Crystal; System; Functional; Remark; Result
As substituting for Si at the Σ5 (210)[001] symmetric tilt grain boundary in diamond-cubic Si; substituting on the most open Si site, charge 0, one solute atom per 0.99 nm²; r2SCAN; "not checked against measurements; a carrier is delocalized, so it depends on the cell's size"; energy change on moving the solute from a substitutional site in bulk Si to the segregation site 0.03 eV
polar orthorhombic (Pca21) Hf0.5Zr0.5O2 with Y on 6.25% of the cation sites and compensating vacancies on 1.56% of the O sites; (111) film at +1% biaxial strain, one quasi-random Hf15Zr15Y2O63 cell, uniform polarization reversal through the tetragonal structure; r2SCAN+rVV10; -; "anion switching displacement relative to the cations (mean) 0.517 Å; path-averaged Z* per anion -1.96 e"
amorphous InGaZnO4; "O atom (neighbours Ga at 1.85 Å (which has 4 O), Zn at 1.89 Å (3 O), Zn at 1.98 Å (4 O); 3.93 Å from the defect) at an O vacancy (charge +2; the missing O was bonded to 2 Ga and 1 Zn; nearest metals Zn at 1.8 Å, Ga at 2.2 Å, Ga at 2.3 Å, Zn at 2.9 Å and Zn at 3.4 Å), 1 eV broadening, energy scale calibrated to ZnO's measured peak"; r2SCAN with half a core hole; "such values missed their lab check; a learned potential made the glass"; "O K-edge absorption threshold (taken at a cross-section of 0.25 Mb) 531.84 eV; O K-edge XAS centroid (528–548 eV) 538.77 eV; O K-edge NEXAFS peak position (1st of 2) 535.8 eV; hν at the 2nd of 2 O K-edge absorption maxima 540.8 eV"
pristine W(110); "Hf(NO3)4 adsorbed on a full inhibitor layer of aniline (bound by aniline → C6H6N* + ½ H2; 2.0 per nm²), less one molecule per cell,, in-plane cell area 1.48 nm²"; r2SCAN+rVV10; the adsorbed precursor is ionized, so this holds only at about one per cell; "shortest O–H distance between the molecule and an inhibitor (O in the molecule, H in the inhibitor) 2.28 Å; height of the precursor Hf atom above the topmost heavy atom of the undisturbed layer 3.2 Å; Q_Bader(adsorbate) -0.45 e"
adjacent C_B + H_ads pair in freestanding 1L h-BN; -; HSE06; "the carrier is lower when delocalised; such values missed their lab check"; "acceptor ionization energy (0/-) 6.44 eV; absolute (0/-1) transition level (vacuum level = 0) -0.12 eV"
isolated neutral Se–Au diatomic system; most stable electronic state found, E = 0 for the dissociated atoms; scalar-relativistic Hartree-Fock; not checked against measurements; "interatomic potential energy U(r) at r = 0.8 Å 578.4 eV; interatomic potential energy U(r) at r = 0.9 Å 357.5 eV; interatomic potential energy U(r) at r = 1 Å 222.7 eV; interatomic potential energy U(r) at r = 1.1 Å 139.1 eV; interatomic potential energy U(r) at r = 1.2 Å 87.37 eV; interatomic potential energy U(r) at r = 1.3 Å 55.21 eV"
surface-bound SiI3 on PtSi (011) in the b < a < c axis setting, Si-terminated; -; r2SCAN+rVV10//rev-vdW-DF2; "the same calculation in rev-vdW-DF2 missed its lab check; a pose with a barely broken bond is lower; some starts fell apart, so it may be short-lived"; E_f [HI(g)/SiH4(g)/H2(g) reference] -3.73 eV
beryllium- and tin-codoped wurtzite AlN, with 4.17% and 4.17% of cation sites occupied, respectively; stress-free, Al44Be2Sn2N48 SQS supercell, one configuration; r2SCAN; the same calculation in r2SCAN+rVV10 missed its lab check; "high-frequency dielectric constant perpendicular to the c axis 4.30; ε∞ parallel to c 4.51"
an extra Ru atom in amorphous LaAlO3; charge +3, mean over cells' lowest sites; r2SCAN; a learned potential made the glass; "Bader charge of Ru 1.42 e; total spin moment of the cell 3 Bohr magnetons"
HCl-covered GaN(10-10) (2.0 HCl/nm², initially bare); 0.99 nm² slab cell; r2SCAN+rVV10; -; "valence band maximum of the slab's upper half relative to vacuum -6.73 eV; lowest unoccupied eigenvalue of the upper half of the slab, aligned to the vacuum level -4.61 eV"
low-cristobalite SiO2 (101) facet terminated by single silanols at 4.9/nm²; "C atom (in C4H9AlO; bonded to 3 H and C; one of 2 alike) of the adsorbed product of the step O-AlMe(OiPr)* + H → O-AlMe(OCMe2)* + H2 (earlier: AlMe2(OiPr) monomer binds at O-H and loses Me as CH4), at a coverage of 0.61/nm²"; r2SCAN ΔSCF on r2SCAN+rVV10 geometries; "its lab check passed, but had no case like this; the product may have lower forms"; C 1s XPS binding energy referred to the vacuum level of the surface before adsorption and calibrated to a single measured peak 289.97 eV
Y-substituted GaN in the zinc blende structure, with an Y cation site fraction of 50%; stress-free, Ga24Y24N48 SQS supercell, one configuration; LDA; not checked against measurements; energy relative to the wurtzite phase 129.0 meV per formula unit
process e⁻ + SiF3(NH2) → SiF3⁻ + NH2 (DEA, gas phase); -; ωB97M-V//ωB97X-D3(BJ); not checked against measurements; thermochemical threshold Eth(0 K) 2.61 eV
CsCl-structured RhAl(110) on both sides of 8 Cl atoms per square nanometre; stacking from bottom to top, close-packed rows parallel; r2SCAN + Landauer transport; "this method missed its lab check on sharp joins of pure metals; an idealized interface"; "ASR (area-specific resistance) 15.9 fΩ m²; R̄ 86.8 %; Landauer conductance divided by cross-sectional area 0.05449 ×10¹⁵ S/m²"
reaction SiBr* + H* → HBr* + Si* on Si-terminated tetragonal WSi2(112); -; harmonic transition-state theory on RPBE//rev-vdW-DF2; -; "lg(kf/s⁻¹) at 200 °C, site-normalised, unit coverages -0.2; lg(kf/s⁻¹) at 300 °C, site-normalised, unit coverages 2.2; lg(kf/s⁻¹) at 400 °C, site-normalised, unit coverages 3.9; log10 of the reverse reaction rate per site in s⁻¹ at unit coverages and 300 °C 11.9"
the reaction N(CH3)2* → CH3NCH2* + H* on Ni-terminated δ-Ni2Si(100) (axes b < a < c); -; RPBE//rev-vdW-DF2; not checked against measurements; reaction energy for separately adsorbed reactants and products 0.11 eV